Computed values

DFT (PBEsol) gives RhNb (space group P4/mmm) (ε<sub>biax</sub> = -0.8% in the (100) plane) a min. optical phonon freq. at Γ (imag. as negative) of 160.8 1/cm.

HSE06 hybrid DFT gives VHf<sub>3</sub>C<sub>4</sub> (space group Pm-3m) an average volume per atom of 11.6 Å³ per atom.

r2SCAN meta-GGA predicts that zinc-blende AlP (space group F-43m) has a static ε<sub>r</sub> of 9.5. When it is measured, the static permittivity is 9.8 (300 K).

HSE06 hybrid DFT predicts that AuScLa<sub>2</sub> (space group P4mm) (remark: doubtful: it relaxed to a cell whose proportions differ from the given one's by over 8%) has a min. optical phonon freq. at Γ (imag. as negative) of 54.09 1/cm.

MACE-MPA-0 (machine-learned potential) predicts that SnCoMn<sub>2</sub> (space group F-43m) (uniaxial strain ε = +1.2% along [111]) has a min. optical phonon freq. at Γ (imag. as negative) of 142.4 1/cm.

rev-vdW-DF2 predicts that Lu2ScZrP4 (space group P2/m) has a mean density of states in a window of roughly ±0.2 eV centred on E<sub>F</sub> of 0.223 states/eV per atom.

DD-r2SCANH predicts that LiNbO3-type TiMgO<sub>3</sub> (space group R3c) ((10-10) plane strained biaxially by +2%, remaining dimensions unchanged) has a calculated E<sub>g</sub> of 5.82 eV. When unstrained TiMgO3 (geikielite, R-3) is measured, the band gap is 3.7 eV.

WC predicts that Na2SrS2 (space group P-3m1) (on the lattice of Na2BaS2) has a calculated E<sub>g</sub> of 2.51 eV.

DFT (PBEsol) gives ScKS<sub>2</sub> (space group P-3m1) (remark: without LO-TO splitting) an ω<sub>max</sub>(Γ) of 339 1/cm.

r2SCAN meta-GGA predicts that CoTaNb (space group Imma) (lattice parameters set to NbTaV values) has a mean distance to the closest neighbouring atom of 2.721 Å and a Co-site bond length averaged over the 6 nearest neighbours of 2.595 Å.

TASK predicts that LuScTe2BrCl (space group Pmm2) has a calculated E<sub>g</sub> of 1.32 eV.

HSE06 hybrid DFT gives Al<sub>3</sub>Nb<sub>2</sub>Hf<sub>2</sub> (space group P6/mmm) a mean density of states in a window of roughly ±0.2 eV centred on E<sub>F</sub> of 0.511 states/eV per atom, an arithmetic mean of the Voigt and Reuss shear moduli of 88.34 GPa, an isotropic Young's modulus in the Voigt–Reuss–Hill (VRH) scheme of 218.9 GPa, a c<sub>11</sub> of 285.8 GPa, a c<sub>12</sub> of 67.92 GPa and a c<sub>13</sub> of 82.44 GPa.

HSEsol gives SnAuNiPd (space group I-4m2) a calculated E<sub>g</sub> of 0.00 eV.

AK13 predicts that Mo<sub>2</sub>WS<sub>4</sub>Te<sub>2</sub> (space group Cm) has a calculated minimum direct band gap of 1.370 eV.

DFT-LDA predicts that ordered InSb<sub>0.5</sub>P<sub>0.5</sub> (space group P-4m2) has a bulk modulus of 56 GPa.

r2SCAN meta-GGA predicts that FeV<sub>2</sub>NbTi<sub>2</sub> (space group C2/m) (ε<sub>biax</sub> = -4.5% in the (100) plane) has an average volume per atom of 14.3 Å³ per atom.